{"compound": "LuTaO4", "space_group": "I41/a", "system": "(112) surface, against: SiC", "method": "band alignment (HSE06, as a correction to r²SCAN)", "HSE06 conduction band offset relative to cubic SiC [eV]": 1.68, "HSE06 VBO for holes coming from cubic SiC [eV]": 2.13, "min(CBO, VBO) relative to cubic SiC (HSE06) [eV]": 1.68}